[WC] monoclinic NbO10VW2 (C2, monoclinic): net magnetic moment μ = 0.1 μB/atom
[r2SCAN] rhombohedral InNiO3 (11-20) (R3c, rhombohedral), thickness t = 10.4 Å: net magnetic moment μ = 0.2 μB/atom